Computed values

Formula; Symmetry; Theory; Result
Cu4Ge3SiO12; Pmm2; r2SCAN+rVV10 and HSE06; "elastic modulus c44 26.0 GPa; elastic modulus c55 30.2 GPa; elastic modulus c66 40.2 GPa"
AgB4O6F; C2; r²SCAN; elastic modulus c46 1.5 GPa